First-principles data

According to harmonic transition-state theory on RPBE//rev-vdW-DF2, BH<sub>2</sub>OH(ads) → BH<sub>2</sub>(ads) + OH(ads) on Mo(111) has a 200 °C forward rate constant, log10(k/s⁻¹) of 10.7, a 300 °C forward rate constant, log10(k/s⁻¹) of 11.1, a 400 °C forward rate constant, log10(k/s⁻¹) of 11.5, a lg(k<sub>rev</sub>/s⁻¹) at 300 °C, site-normalised, unit coverages of 5.8 and a log10 of the reactive sticking probability at 300 °C of 0.0.
At the harmonic transition-state theory on r²SCAN+rVV10//rev-vdW-DF2 level, the bond scission of adsorbed CH<sub>3</sub>C(C)C(CH<sub>2</sub>)O that gives CH<sub>3</sub>C(C)C(CH)O* and H* on ruthenium (0001) (remark: the same calculation in rev-vdW-DF2 missed its lab check on barriers) shows a 200 °C forward rate constant, log10(k/s⁻¹) of 6.4, a 300 °C forward rate constant, log10(k/s⁻¹) of 7.6, a 400 °C forward rate constant, log10(k/s⁻¹) of 8.5 and a lg(k<sub>rev</sub>/s⁻¹) at 300 °C, site-normalised, unit coverages of 6.2.
At the harmonic transition-state theory on rev-vdW-DF2 level, the bond scission of adsorbed HCHO that gives CH<sub>2</sub>* and O* on rhodium (111) (remark: this method missed its lab check on barriers) shows a 200 °C forward rate constant, log10(k/s⁻¹) of 2.1, a 300 °C forward rate constant, log10(k/s⁻¹) of 4.1, a 400 °C forward rate constant, log10(k/s⁻¹) of 5.5, a lg(k<sub>rev</sub>/s⁻¹) at 300 °C, site-normalised, unit coverages of 0.2 and a log10 of the reactive sticking probability at 300 °C of -3.9.